Computed values

When AuInTe2 (space group I-42d) is calculated with r2SCAN+D3(BJ)-ATM, the volume per atom is 32.9 Å³ per atom.

We ran r2SCAN meta-GGA on mercury sulfide (space group R3m) and found that its unit cell dimension a is 4.201 angstrom, its lattice constant c is 51.41 angstrom, its crystallographic density D_x is 7.376 g/cc, its average nearest-neighbour interatomic distance is 2.570 angstrom and its minimum distance from Hg to any other atom is 2.569 angstrom. In the lab, HgS (phase not stated) shows a density of 8.1 g/cm³ (given as specific gravity).